DFT-r2SCAN gives a Ga atom (neighbours O at 1.88, 1.92, 1.92 and 1.96 Å; H at 1.69 Å; nearest metal Zn at 2.80 Å; 1.69 Å from the defect) at interstitial H (charge -1; as H on metal; nearest metals Ga at 1.7 Å, Ga at 1.8 Å, Zn at 2.7 Å, Zn at 3.0 Å and Ga at 3.1 Å) in amorphous Ga-Zn oxide (Ga:Zn = 2:1) (remark: not checked against measurements; a learned potential made the glass; usually not the lowest form at this charge; without the cell's charged background, about 0.2 eV higher per unit of positive charge; with the core hole its sign may differ) a Ga 1s binding energy shift in the initial-state approximation, relative to the Ga mean in the pristine film of -0.33 eV and an initial-state chemical shift of the Ga 1s XPS binding energy from the same atom's defect-free value of -0.67 eV.

RPBE on rescaled r2SCAN geometries predicts that a free-standing 0.62 nm thick (010) film of TiSi2 (Fddd) (with a the shortest axis and c the longest, 9 atomic layers, both faces Si-terminated and cut 0.72 Å above the next Ti layer, with 4.9 N atoms/nm² adsorbed in an ordered layer on the top face) (remark: partly reconstructed from the ideal cut) has an electronic density of states D(E_F) per atom of the conducting material of 0.550 states/(eV atom).

RPBE on rescaled r2SCAN geometries predicts that decohesion at a (0001) layer of tellurium atoms substituting for ruthenium in hexagonal elemental ruthenium (No. 194) (3.95 Te per nm² or 1 per 4 primitive cells of the plane, neutral cell, cut between atomic planes 2.13 Å apart) (remark: not checked against measurements) has a Griffith work of fracture after relaxation (both fracture surfaces together) of 3.17 J m⁻².

r2SCAN+rVV10 gives the reaction O-H* + O-Al(acac)2* → (O)2Al(acac)* + Hacac (later ligand exchange; following O-H* + Al(acac)3 → O-Al(acac)2* + Hacac; the grafted Al is bonded to one O of the surface) on amorphous SiO2 with 4.1 OH per nm² (1.45 nm² cell) (remark: one patch of a glass that a learned potential made; so low a frequency is only rough) a lower limit for the imaginary reaction-coordinate frequency of the activated complex of 79 1/cm.

HSE06 on r2SCAN geometries predicts that an O atom (bonded to 2 In and 1 Ga; 2.62 Å from the defect) at an O vacancy holding one H (charge +1; as H on metal; the missing O was bonded to 1 In and 2 Ga; nearest metals Ga at 1.9 Å, In at 2.3 Å, Ga at 2.8 Å, In at 3.5 Å and In at 3.6 Å) in a-In-Ga-O (cation ratio In:Ga = 1:1) (remark: such values missed their lab check; a learned potential made the glass) has a nuclear quadrupole coupling constant C_Q of ¹⁷O of 5.47 MHz.

DFT-r2SCAN gives extra F atom at an interstitial site near the amorphous HfO2/amorphous InGaZn4O7 interface (1.9 Å into the amorphous HfO2 from interface 1, bonded to 3 Hf at charge +1, bonded to 4 Hf at charge -1, Fermi level at the VBM of amorphous InGaZn4O7, against F2 molecules) (remark: one site in one model; not checked against measurements) a ΔH_f (q = -1) of -1.41 eV.

ωB97M-V/SMD//B3LYP-D4 gives the third transition state in the aqueous cleavage of the Si-N bond of Si(NHSiH3)(NH2)2-NH2 (a cluster model of silicon nitride) by HF with HCl (3 further explicit waters, etchant at 1 mol/L, its parts already together, associative path; at this point: 2 H transfers) a Si(central)–N(leaving) Wiberg index of 0.45, an IAO net charge q(Si) of the central atom of 1.76 e and an IAO atomic charge on the departing N atom of -0.77 e.

TASK gives the O_C defect near the polar-face SiO2/4H-SiC interface (6.2 Å into the 4H-SiC from interface 2, the C face, (000-1), of 4H-SiC against SiO2, at a site bonded to 4 Si) (remark: one site in one model; the same calculation in HSE06 missed its lab check) an E(+2/+1) − E_V in terms of the 4H-SiC valence band edge of 1.99 eV and an E(+1/0) − E_V in terms of the 4H-SiC valence band edge of 2.25 eV.

LAK ΔSCF on r2SCAN geometries gives an O atom (neighbours Ga at 1.86 Å (which has 4 O), Ga at 1.90 Å (4 O), Ga at 1.92 Å (4 O); 3.82 Å from the defect) at an O vacancy (charge +2; the missing O was bonded to 1 In and 2 Ga; nearest metals In at 1.9 Å, Ga at 2.0 Å, Ga at 2.6 Å, Ga at 2.7 Å and In at 3.3 Å) in a-In-Ga-O (cation ratio In:Ga = 1:5) (remark: not checked against measurements; a learned potential made the glass; includes a lasting rearrangement of the glass; without the cell's charged background, about 0.2 eV higher per unit of positive charge) an O 1s BE shift vs. mean O BE of the defect-free film of 0.94 eV.

LAK on r2SCAN geometries predicts that a Ga atom (bonded to 4 O at 1.81 to 1.88 Å) (the higher in coupling of 2 such) in a-Ga-Zn-O (cation ratio Ga:Zn = 1:2) (defect-free, quenched sample 6) (remark: such values missed their lab check; a learned potential made the glass) has a ⁷¹Ga quadrupole coupling C_Q (eQV_zz/h) of 14.9 MHz.

r2SCAN+rVV10//rev-vdW-DF2 predicts that the dissociation of adsorbed Ru(CO)4 into adsorbed Ru(CO)3 and CO on the Ru/Si-terminated (110) surface of CsCl-structured RuSi bearing 14.4 Si atoms per nm² (0.97 nm² cell) (remark: the same calculation in rev-vdW-DF2 missed its lab check on clean surfaces' barriers; an adsorbed state may be short-lived) has an intrinsic activation energy of the surface step, from the adsorbed reactant of 0.28 eV.

r2SCAN ΔSCF on r2SCAN+rVV10 geometries gives a C atom (bonded to 3 H and C; one of 2 alike) of intact adsorbed acetone on clean m-HfO2(-111) (coverage 0.76 per nm²) (remark: not checked against measurements; a bond of the surface opens) a core-level C 1s binding-energy shift relative to C bonded to 3 H and C in gaseous acetone of -1.60 eV, an initial-state part of the C 1s shift (relative to C bonded to 3 H and C in gaseous acetone) of -0.32 eV and a final-state (screening) part of the C 1s shift (relative to C bonded to 3 H and C in gaseous acetone) of -1.28 eV.

ωB97M-V/SMD//B3LYP-D4 gives In–O bond cleavage in InF2(H2O)-OIn(OH)2(H2O) (a cluster model of In2O3) by H2O2 in aqueous solution with the reagent's O–O bond left intact (3 further explicit waters, etchant at 1 mol/L, a path on which the metal first binds the new group) (remark: this method missed its lab check; a structure keeps a stray imaginary mode; includes the metal's uptake of water; the metal may hold too few waters; forms with a further bridge, which can be much lower, were left out) a G(TS3, In-O breaking) − ΣG(isolated reactants) at 25 °C of -24.2 kJ/mol.

HSE06-D3(BJ)//r2SCAN+rVV10 with a ωB97M-V cluster correction gives the etch step (*Ge)2(*SiH)Ge• + Cl2(g) → (*Ge)2(*SiH)GeCl + Cl(g) (the dangling bond taking Cl from Cl2) on Si0.5Ge0.5(100)-(2×1), with one H on each dimer atom (1.22 nm² cell) (remark: not checked against measurements; one random arrangement of the alloy; without the halogen atom's spin-orbit coupling) an initial-state adsorption energy E_ad (negative for binding) of -0.29 eV.

RPBE on rescaled rev-vdW-DF2 geometries gives one Mg atom filling a monovacancy 2.5 Å beneath the Mo(111) surface (remark: the same calculation in rev-vdW-DF2 missed its lab check on pure metals) a substitution energy of Mg for Mo relative to bulk Mg and bulk Mo of 1.29 eV and a segregation energy ΔE_seg referenced to a like site 5.2 Å beneath the surface (negative values favour this site) of -0.01 eV.

rev-vdW-DF2 predicts that the band of the O-H stretch of OH bonded to Hf and Si (one mode per cell) at the reacting site before the step O-H* + O-HfCl3* → (O)2HfCl2* + HCl (earlier: HfCl4 binds at O-H and loses Cl as HCl) on fully passivated Si(100)-2×1 with one OH on each dimer atom along one side of the row and one H on each along the other (1.2 nm² cell) (remark: not checked against measurements) has an IR band intensity per simulation cell (electric field along the surface normal) of 16 km/mol.

transition-state theory with Eckart tunneling on PW6B95-D3(BJ)//ωB97X-D3(BJ) gives the formation of GeCl and SiCl4 from GeCl2 and SiCl3 via gas-phase abstraction (remark: overstated, as the saddle lies below the reactants) a log10 k at 100 °C (high-pressure limit, k in cm³ molecule⁻¹ s⁻¹) of -10.8, a log10 k at 200 °C (high-pressure limit, k in cm³ molecule⁻¹ s⁻¹) of -11.7, a log10 k at 300 °C (high-pressure limit, k in cm³ molecule⁻¹ s⁻¹) of -12.3 and a log10 k at 400 °C (high-pressure limit, k in cm³ molecule⁻¹ s⁻¹) of -12.6.

r2SCAN+rVV10//rev-vdW-DF2 predicts that the reaction Ir(CH2CHCHCH2)(Cp)* → Ir(Cp)* + CH2CHCHCH2* on Ir(111) precovered with 5.6 NH per nm² (1.61 nm² cell) (remark: the same calculation in rev-vdW-DF2 missed its lab check on clean surfaces' barriers; the layer rearranges into a lower form than its reference; the layer has a lower arrangement that the search missed; counts from the reactant's rearranged layer; the top may be too high, as its layer is in a higher form than the reactant's; the search may have missed a lower arrangement of the layer; DFT didn't follow the whole path) has an intrinsic activation energy of the surface step, from the adsorbed reactant of 2.35 eV.

r2SCAN on HSE06 geometries gives Co on Al's site in α-Al2O3 (R-3c) (charge -2, spin 1, about C3 symmetry, nucleus: Co with 6 O at 2.04 to 2.18 Å, part of the defect and with the most spin) (remark: transition-metal guests' couplings missed their lab check; the orbital term is left out, and may be large; in a test radical the isotropic part was over 25% off the all-electron value) a ⁵⁹Co isotropic hyperfine parameter a of -163 MHz and a ⁵⁹Co anisotropic HFCC T (A_∥ = a_iso + 2T) of -3.03 MHz.

r2SCAN+rVV10 gives C2H6 adsorbed on bare β-Si3N4(0001) (coverage 0.67 per nm², reacted: split into C2H5 (on Si) and H (on N), 1 C-H bond opened) (remark: not checked against measurements; the surface is metastable, as it has a lower form; other products may be lower) a ΔE_ads, reactive, from the gas phase (exothermic < 0) of -2.04 eV.

DFT-PBEsol predicts that Ce-substituted Pca2₁ Hf0.5Zr0.5O2, 12.5% of cation sites (clamped to the polar phase's (001) plane at -2% biaxial strain, in its own lowest orientation, one quasi-random Hf14Zr14Ce4O64 cell) (remark: not checked against measurements) has an energy relative to the polar orthorhombic Pca2_1 film of -23.1 meV per formula unit.

DFT-r2SCAN gives a Ga atom (neighbours O at 1.83, 1.83 and 1.84 Å; H at 1.57 Å; nearest metal In at 3.21 Å; 1.58 Å from the defect) at interstitial H (charge -1; as H on metal; nearest metals Ga at 1.6 Å, In at 2.1 Å, In at 2.6 Å, In at 3.2 Å and In at 3.5 Å) in a-In-Ga-O (cation ratio In:Ga = 2:1) (remark: such values missed their lab check; a learned potential made the glass; usually not the lowest form at this charge) a ⁷¹Ga quadrupole coupling C_Q (eQV_zz/h) of 10.0 MHz and an EFG asymmetry parameter η of 0.30.

ωB97M-V/SMD//B3LYP-D4 with 12 explicit outer waters predicts that [Mn(C4H5O6)(H2O)4]+ in water (octahedral, sextet, ligand bound by 1 alcohol OH and 1 carboxyl O, protonated at alcohol O, carboxyl O and coordinated alcohol O; ligand, in any protonation state: L-tartrate) has a total intrinsic atomic orbital (IAO) charge on the outer waters of 0.53 e.

DD-RSH-CAM predicts that the B_P defect in tetragonal AlInP2 (No. 115) has a full width at half maximum of the emission band at 300 K for electron capture at charge -1 of 0.31 eV.

r2SCAN+rVV10//rev-vdW-DF2 predicts that H adsorbed on the Si-terminated (112) surface of tetragonal WSi2 with 12.1 preadsorbed O atoms per nm² (1.24 nm² cell) (remark: the same calculation in rev-vdW-DF2 missed its lab check on clean surfaces; the surface itself rearranges; the layer rearranges into a higher form than its reference, and a lower one may exist; may include a further rebuilding of the surface) has an E_f [reference species: H2(g)] of -0.33 eV and a shift in adsorption energy vs. the clean surface (positive if weaker) of 0.35 eV.

r2SCAN+rVV10 on rescaled r2SCAN geometries gives one He atom captured by the W monovacancy in cubic tungsten mononitride (No. 221) (remark: not checked against measurements) a log₁₀ c_v for 50% He trapping at 100 °C (c_v in vacancies per host atom) of -4.3, a log₁₀ c_v for 50% He trapping at 400 °C (c_v in vacancies per host atom) of -2.8 and a log₁₀ c_v for 50% He trapping at 800 °C (c_v in vacancies per host atom) of -2.2.

B3LYP-D4/C-PCM with no outer waters gives the aqueous [GeOF(OH)]²⁻ ion (trigonal pyramidal, singlet) an O–H bond length for the most positively charged H of 0.970 Å, a vibrational ZPE of 41.0 kJ/mol and a coordination number of the Ge center of 3.

DFT-r2SCAN gives AlSb:O (F-43m, N_O = 2.7×10²⁰ cm⁻³, 1.56% of Sb sites) (periodic array of neutral dopants, at the undoped r2SCAN+rVV10 lattice, site symmetry 3m) (remark: not checked against measurements) a mean linear eigenstrain of the cell of -0.327 %, a relative change in lattice parameter per unit dopant concentration of -12.22 Å^3 and a calculated strain-induced band-gap shift (dopant lattice strain only) of -0.013 eV.

DFT-r2SCAN gives the (Zn_In–Mo_In) defect complex in bixbyite indium sesquioxide (No. 206) (charge +2, on the In site with 6 O at 2.13 to 2.23 Å) (remark: such values missed their lab check) an initial-state O 1s core-level binding energy shift relative to the pristine crystal for an atom 3.0 Å from the defect center of 1.54 eV, an initial-state O 1s core-level binding-energy shift relative to the perfect crystal (single atom 3.4 Å from the defect center, lower value of the 2 inequivalent sites at that distance) of 0.33 eV, an O 1s BE shift vs. defect-free bulk in the initial-state approximation (single atom 3.4 Å from the defect centre, higher-valued of 2 environments at this distance) of 1.27 eV and an initial-state O 1s core-level binding energy shift relative to the pristine crystal for an atom 3.9 Å from the defect center of 0.93 eV.

ωB97X-D3(BJ) gives an intermediate of the gas-phase ligand exchange Rh(MeCp)(chd) + AlCl3 → Rh(chd)Cl + Al(MeCp)Cl2 (singlet, with both the old and the new bonds; chd: 1,3-cyclohexadiene) a Rh–C separation for the bond that undergoes scission in the reaction of 2.38 Å, a Rh-C Mayer bond order (bond broken by the reaction) of 0.67, an Al–Cl separation for the bond that undergoes scission in the reaction of 2.18 Å, an Al-Cl Mayer bond order (bond broken by the reaction) of 0.82, a Rh-Cl bond distance (bond that forms during the reaction) of 2.52 Å and a Mayer bond order of the Rh–Cl bond formed in the reaction of 0.40.

BEEF-vdW on rescaled rev-vdW-DF2 geometries gives S(ads) on the Si-terminated (10-12) face of NbSi2 (1.0 S atoms/nm², most stable site) (remark: the same calculation in rev-vdW-DF2 missed its lab check on pure metals) a S adsorption energy E_ads referenced to gas-phase H2S minus H2 (negative values are exothermic) of -2.02 eV.

r2SCAN+rVV10 gives the reaction Ge-Ge + NH3 → Ge-NH2 + H-Ge of one molecule with one Ge-Ge bond in vitreous GeSe (mean over 3 typical bonds) (remark: this method missed its lab check on reaction energies; a learned potential made the glass; many such bonds gave no path; at some sites the attacked bond doesn't fully break; at some sites it includes a lasting rearrangement of the glass) an energy change on reaction, starting from the free gas and the gas-free glass (negative when favoured) of 1.74 eV.